SnC3O8 (C2) by SevenNet-l3i5+D3(BJ) (machine-learned potential) => K0 96 GPa